- a-In–Ga–Zn–O with cation ratio In:Ga:Zn = 2:2:1, Ga atom (bonded to 4 O; 2.32 Å from the defect) at interstitial H (charge +1; as a hydroxyl; nearest metals Ga at 2.3 Å, Ga at 2.4 Å, Ga at 2.6 Å, Zn at 2.7 Å and In at 2.7 Å): DFT-r2SCAN (remark: such values missed their lab check; a learned potential made the glass) quadrupole coupling C_Q of ⁷¹Ga 19.3 MHz, field-gradient asymmetry η 0.42
- NiAl$_3$ (Pnma, No. 62), Ni on Al's site paired with one Al vacancy: PBEsol + transition-state theory with r2SCAN vibrations (remark: the same calculation in r2SCAN missed its lab check on diffusion in compounds; its lowest form is Ni vacancy plus 2 × Ni on Al's site; a lower path may exist) log10 of the defect's own diffusion coefficient in cm²/s at 300 °C (along c) -13.1
- wurtzite AlN, interstitial O, charge state -2, free-carrier scattering neglected, defect concentration 1 × 10²⁰ cm⁻³, directionally averaged: PBEsol (partly with r2SCAN force constants) + T-matrix and Boltzmann transport (remark: the same calculation in r2SCAN missed its lab check on dopants that give free carriers; the defect's scattering is probably a little low) lattice thermal conductivity at 300 K (with only the defect's force-constant change, as if it had no mass) 105 W/(m K)
- Lu substituting for Ga at the 180° domain wall on (21$\bar{3}$0) in wurtzite GaN, IDB* model, kink interval 2½ cells, step mechanism: kink motion, charge: 0, wall area per defect: 87 Å²: r2SCAN+rVV10 (remark: not checked against measurements) binding energy to the wall (positive if they attract) 0.103 eV, size of its energy difference between the two domains 0.000 eV
- splitting of surface-bound AlH$_2$(Me-amd) into AlH$_2$ and Me-amd adsorbates on the (111) face of rhodium, Me-amd: N,N'-dimethylacetamidinate: rev-vdW-DF2 (remark: this method missed its lab check) energy of the transition state relative to the gas-phase reactant -2.99 eV
- dissociative ionization of gaseous SiFI3 into SiFI2 + I⁺ + 2 e⁻ by electron impact: B2GP-PLYP-D3(BJ)//ωB97X-D3(BJ) (remark: not checked against measurements) thermochemical threshold energy at 0 K 13.24 eV
- gas-phase reaction SiH3(NHMe) → SiH3 + NHMe: ωB97M(2)//PBE0-D3(BJ) (remark: not checked against measurements) bond dissociation enthalpy at 298 K 404.7 kJ/mol
- reaction CCHCHCHO* + O* → CCHCHCO* + OH* on the W(110) surface: RPBE//rev-vdW-DF2 activation barrier from the separately adsorbed reactants 1.58 eV
- gas-phase ion-pair dissociation e⁻ + InH$_2$(NH$_3$) → InH(NH$_3$)⁺ + H⁻ + e⁻: ωB97M-V//ωB97X-D3(BJ) (remark: not checked against measurements) thermochemical threshold energy at 0 K 7.83 eV
- unsupported (010) nanosheet comprising 6 cationic layers of m-ZrO$_2$ (P21/c), peroxo groups on both surfaces from 1 additional O per 27 Å² on each: r2SCAN+rVV10 (remark: not checked against measurements) effective coordination number in cation layer 1 (counted from the surface, mean of both faces) 6.6, effective coordination number in cation layer 2 (counted from the surface, mean of both faces) 6.6, effective coordination number in cation layer 3 (counted from the surface, mean of both faces) 6.6
- the gas-phase abstraction CuI + CH3 → Cu + CH3I: r2SCAN-D4//ωB97X-D3(BJ) (remark: the same calculation in ωB97M-V missed its lab check on activation energies; the saddle lies below the separated products) activation enthalpy at 298 K (from separated reactants, doublet path) 4.4 kJ/mol
- Ge-I, substitutional Nb dopant, total magnetic moment 1 μB for q = 0 and 2 μB for q = -1: DD-r2SCAN (remark: such values missed their lab check) vertical emission energy if radiative (electron capture at charge 0) 0.59 eV, vertical photoionization energy (electron release from charge -1) 0.65 eV, vertical emission energy if radiative (hole capture at charge -1) 0.05 eV, vertical photoionization energy (hole release from charge 0) 0.11 eV